First-principles data

crystal, symmetry, system, theory, remark, result
reaction SiCl2OCH(CH2N(CH3)2)(CH3)* → dmap* + SiCl2* on Ni/Si-terminated NiSi(010) (axes b < a < c), -, dmap: 1-dimethylamino-2-propoxide, r²SCAN+rVV10//rev-vdW-DF2, the same calculation in rev-vdW-DF2 missed its lab check; the surface itself rearranges, activation barrier from the adsorbed reactant 0.73 eV
the reaction BHF2* → BHF* + F* on Ir(211), -, -, harmonic transition-state theory on RPBE//rev-vdW-DF2, "only an estimate, as no saddle converged; the reactant is unbound in this method, so this means little", log10 of the forward rate constant in s⁻¹ (200 °C) 6.7; log10 of the forward rate constant in s⁻¹ (300 °C) 7.5; log10 of the forward rate constant in s⁻¹ (400 °C) 8.1
Lu3Ni7B2, P6_3/mmc, r2SCAN structure, r²SCAN + Boltzmann transport with a constant mean free path, this method missed its lab check, apparent carrier density from the size of the mean Hall coefficient at 295 K 2.58 ×10²² cm⁻³; Hall mobility at 295 K per nm of mean free path 1.33 cm²/(V s)
polar orthorhombic (Pca21) Hf0.5Zr0.5O2 with Al on 6.25% of the cation sites and compensating vacancies on 1.56% of the O sites, -, "clamped to the polar phase's (001) plane at 0% biaxial strain, in its own lowest orientation, one quasi-random Hf15Zr15Al2O63 cell", r²SCAN+rVV10, not checked against measurements, energy relative to the polar Pca21 film 0.0 meV per formula unit
NiAl(110) slab with Al/Ni termination and an AlCl adsorbate layer, -, 0.94 nm² cell, rev-vdW-DF2, "a forced packing, past saturation", work function (12.8 per nm²) 4.38 eV; mean Bader charge per adsorbate (12.8 per nm²) 0.43 e
rock-salt phase of AlN containing 2.08 at.% Be (cation basis) and 2.08 at.% O (anion basis), -, "stress-free, one quasi-random Al47BeN47O cell", r²SCAN+rVV10, -, effective coordination number of Al 6.0; mean bond length of Al 2.015 Å; effective coordination number of Be 3.9; mean bond length of Be 1.873 Å; effective coordination number of N 6.0; mean bond length of N 2.012 Å
rutile TiO2 with 2 Al for Ti and 1 O vacancy in 8 formula units, -, "lowest arrangement found, (001) film clamped to the lattice of RuO2, space group Cm, the ideal rutile cell's axes a ≤ b", r²SCAN+rVV10, this method missed its lab check; r2SCAN+rVV10 missed a lab check of how strain shifts anatase's soft mode; undoped rutile TiO2 comes out much too soft, soft-mode frequency along a 277 cm-1; soft-mode frequency along b 277 cm-1; soft-mode frequency along c 124 cm-1; soft-mode share of the ionic permittivity along a 0.13; soft-mode share of the ionic permittivity along b 0.13; soft-mode share of the ionic permittivity along c 0.11
gas-phase dissociative ionization e⁻ + SiPh(OMe)2 → Si(OMe)2⁺ + Ph + 2 e⁻, -, -, r²SCAN-D4//ωB97X-D3(BJ), not checked against measurements, thermochemical threshold energy at 0 K 10.48 eV
ZrN, Fm-3m, "free-standing 0.23 nm thick (100) film, 1 atomic layer", DFT (r2SCAN), not checked against measurements, excess energy over the bulk crystal (0 K) 1.280 eV/atom; excess energy per nominal surface area (0 K) 1.95 J/m²
amorphous In-Ga-Zn-O (In:Ga:Zn = 5:1:3), -, "In atom (bonded to 4 O at 2.02 to 2.18 Å), defect-free, quenched sample 3", LAK on r²SCAN geometries, "such values missed their lab check, which had only other elements; a learned potential made the glass", quadrupole coupling C_Q of ¹¹⁵In -283 MHz
"Ba-substituted Pbca ZrO2 (antipolar orthorhombic), Ba/(all cations) = 3.12%, compensating O vacancy site fraction = 1.56%", -, "clamped to the polar phase's (111) plane at -2% biaxial strain, in its own lowest orientation, one quasi-random Zr31BaO63 cell", r²SCAN+rVV10, -, volume per cation site 33.36 Å³; mean in-plane stress (positive if tensile) -6.4 GPa
single gas-phase pair of neutral Sc and Sr atoms, -, "lowest electronic state found, head-on collision, by centre-of-mass energy", scalar-relativistic CCSD(T), not checked against measurements, distance of closest approach (at 10 eV) 1.735 Å; distance of closest approach (at 30 eV) 1.410 Å; distance of closest approach (at 100 eV) 1.082 Å; distance of closest approach (at 300 eV) 0.818 Å; distance of closest approach (at 1000 eV) 0.561 Å